* hydroxylated wurtzite ZnO(0001), with 5.6 bridging OH per nm², Ga atom (in Cl2Ga; bonded to 2 Cl, and to 2 O of the surface) of the adsorbed product of the step O-H* + GaCl3 → O-GaCl2* + HCl, coverage 0.92 per nm²: r2SCAN+rVV10 (remark: the slab has an unscreened polarization field; the product may have lower forms) shortest bond length Ga-Cl 2.15 Å, longest bond length Ga-Cl 2.29 Å, shortest bond length Ga-O (to the surface) 1.77 Å, longest bond length Ga-O (to the surface) 1.90 Å, height above the adsorbate-free surface's top heavy atom 1.3 Å